DFT results

MS-PBEl predicts that Mg5Zr3 (I4/mmm) (-1.5% (001) biaxial strain) has a density of states within about 0.2 eV of the Fermi energy of 0.984 states/eV per atom, an energy relative to the unstrained structure of 1.810 meV/atom and an avg. in-plane stress (+ = tension) of -0.852 GPa. MACE-MPA-0 (machine-learned potential) predicts that Sc2Ge2Se7 (C2/m) has a compression modulus of 39 GPa. GGA-PBEsol gives Ga8P3Sb5 (P3m1) a formation enthalpy of -0.1 eV atom⁻¹. HSE06 hybrid DFT predicts that Ir3Ge (Pm-3m) has a lowest zone-centre optic mode frequency (negative when imaginary) of 42.81 1/cm. r²SCAN+D3(BJ)-ATM gives Zn5Ir6Al (Immm) (uniaxial strain ε = +1% along [100]) a density of states within about 0.4 eV of the Fermi energy of 0.655 states/eV per atom, an energy relative to the unstrained structure of 1.196 meV/atom and a uniaxial stress σ (positive in tension) of 2.890 GPa. r2SCAN meta-GGA predicts that SbTeSe3 (P2_1/m) (at a pressure of 4.5 GPa) has a reflectivity at 589 nm of 53.47 %, an index of refraction at 589 nm of 4.546, an extinction coefficient κ (λ = 589 nm) of 2.885, an index of refraction at 193 nm of 0.963 and an extinction coefficient κ (λ = 193 nm) of 1.765. PBEsol+DMFT gives Pd3Tl2SeS (R3m) a largest long-lived d-shell local moment in the paramagnetic state of 0.041 Bohr magnetons, a largest instantaneous d-shell magnetic moment of 0.786 Bohr magnetons and a quasiparticle mass enhancement of 1.044. DFT-LDA predicts that MgPbP2 (I-42d) has a hole effective mass (harmonic mean over directions) of 0.134 m0 and a median photon energy of the optical transitions of 2.562 eV. r2SCAN meta-GGA predicts that BaSr2Lu2O6 (I4/mmm) (on the lattice of BaSr2Sc2O6) has an electron band mass of 1.02 m0. r2SCAN meta-GGA predicts that NbMoN2 (P-3m1) has a mass density of 8.657 g/cm³, an average nearest-neighbour interatomic distance of 2.194 angstrom, a unit cell dimension a of 2.889 angstrom, a lattice constant c of 5.753 angstrom and a Nb-site bond length averaged over the 6 nearest neighbours of 2.220 angstrom. EAM (force field) predicts that WCuNi6 (P4/mmm) has a compression modulus of 185 GPa. r2SCAN meta-GGA gives Mg2Hg5S5Se2 (Cm) an electron band mass of 0.07 m0.